DFT results

InGa2AlO6 [R-3], neutral Al interstitial, 40-atom cell by GGA-PBEsol -> calculated widest band gap in the vicinity of the Fermi level 1.707 eV, calculated gap between the highest occupied and lowest unoccupied levels 0.000 eV
K2YSbS4 [P2/m], neutral Cu interstitial, 32-atom cell by DD-r2SCANH (remark: doubtful) -> calculated widest band gap in the vicinity of the Fermi level 1.391 eV